Simulation summary

PuOsH5 [Cmcm]; r2SCAN meta-GGA; DOS effective mass m<sub>d</sub>* of the conduction band: 4.8 m_0; effective density of states at the conduction band edge at 300 K: 2.6e+20 cm^-3; energy offset of the next same-spin conduction band: 0.07 eV; effective hole mass: 13 m_0; hole DOS mass m<sub>dh</sub>: 18 m_0; effective density of states in the valence band at 300 K: 1.9e+21 cm^-3
TcIBr3 [Cc]; r2SCAN+rVV10; hole effective mass at 3 degrees from the crystallographic a direction: 3.4 m_0; effective mass of holes at 3° to the ab-plane normal: 6.8 m_0; hole effective mass along the b axis: 7.5 m_0
CaYAgSe3 [P21/m]; r2SCAN+rVV10; mean Bader basin volume V<sub>Bader</sub> of Ag: 19.1 Å3; mean Bader basin volume V<sub>Bader</sub> of Ca: 14.4 Å3; mean Bader basin volume V<sub>Bader</sub> of Y: 14.9 Å3; mean Bader basin volume V<sub>Bader</sub> of Se: 32.9 Å3
orthorhombic Pt<sub>3</sub>BaGeSb [Cmcm]; r2SCAN meta-GGA; d<sub>NN</sub>(Pt–Ge): 2.37 Å; d<sub>NN</sub>(Pt–Sb): 2.56 Å; d<sub>NN</sub>(Ba–Pt): 3.32 Å
tetragonal Al<sub>2</sub>Zn<sub>2</sub>La [P4/nmm]; r2SCAN meta-GGA; interband imaginary permittivity ε″ at 3 eV: 17; interband imaginary permittivity ε″ at 5 eV: 8.4
monoclinic C<sub>44</sub>H<sub>32</sub>O<sub>2</sub>P<sub>2</sub> [C2]; r2SCAN+rVV10; number of 2p electrons per carbon atom in filled states: 2.9; occupied C 2p band centre relative to the VBM: -4.83 eV; number of 1s electrons per hydrogen atom in filled states: 0.7; occupied H 1s band centre relative to the VBM: -5.94 eV; number of 3p electrons per phosphorus atom in filled states: 2.4; occupied P 3p band centre relative to the VBM: -3.40 eV
orthorhombic Fe<sub>4</sub>CaO<sub>6</sub> [Cmcm]; r2SCAN+U; modulus of rigidity (G): 71.6 GPa; elastic modulus: 188 GPa; negative ratio of transverse to axial strain: 0.31; crystallographic density D<sub>x</sub>: 5.12 g/cm3; inverse volume compressibility: 168 GPa; universal anisotropy factor A<sub>U</sub>: 0.23
tetragonal Ni<sub>5</sub>GeSb [P4/mmm]; r2SCAN meta-GGA; real dielectric function ε<sub>1</sub>(633 nm): -11; Im(ε) at 633 nm: 19
Na2Ni3F8 [C2/m]; r2SCAN+U; valence-band hole effective mass at an angle of 4° to c: 8.6 m_0; hole effective mass along the b axis: 12 m_0
monoclinic PdLi<sub>4</sub>GeO<sub>6</sub> [C2]; r2SCAN meta-GGA; hole mass m<sub>h</sub> at 11 degrees from [101]: 2.9 m_0; hole effective mass along the b axis: 3.4 m_0; hole mass m<sub>h</sub> at 11 degrees from [10−1]: 9.8 m_0
triclinic C<sub>20</sub>H<sub>13</sub>BrO<sub>2</sub>S [P-1]; r2SCAN+rVV10; E_above_hull: 247 meV/atom; cohesive energy (E<sub>coh</sub>): 5.29 eV atom⁻¹; crystallographic density D<sub>x</sub>: 1.71 g/cm3
monoclinic ZnTl<sub>2</sub>Br<sub>4</sub> [P2<sub>1</sub>/m]; r2SCAN+rVV10 shifted to the HSE06 gap; threshold energy for direct absorption of 1 per micrometer: 4.33 eV; calculated E<sub>onset</sub> − E<sub>g</sub>: 0.18 eV; threshold energy for direct absorption of 10 per micrometer: 4.67 eV; absorption coefficient at 589 nm from direct transitions: 0.00 per μm; ideal solar cell efficiency η (thickness L = 0.5 μm, direct absorption): 0.0 %
orthorhombic GaBaON [Pca2<sub>1</sub>]; r2SCAN meta-GGA; formation energy: -1.64 eV atom⁻¹
trigonal Pb<sub>3</sub>Sr<sub>9</sub>N<sub>2</sub> [P-3m1]; r2SCAN meta-GGA; number of 6s electrons per lead atom in filled states: 1.8; occupied Pb 6s band centre relative to E<sub>F</sub>: -7.60 eV; number of 6p electrons per lead atom in filled states: 4.3; occupied Pb 6p band centre relative to E<sub>F</sub>: -0.70 eV; number of 2p electrons per nitrogen atom in filled states: 4.9; occupied N 2p band centre relative to E<sub>F</sub>: -1.61 eV
orthorhombic VPaRbO<sub>4</sub> [Imma]; r2SCAN+U; mean Bader charge on rubidium atoms: 0.83 e; mean Bader charge on protactinium atoms: 2.85 e; mean Bader charge on vanadium atoms: 1.52 e; mean Bader charge on oxygen atoms: -1.30 e
rhombohedral BiTlLi<sub>2</sub>Cl<sub>6</sub> [R-3]; r2SCAN+rVV10; effective mass of electrons: 1.00 m_0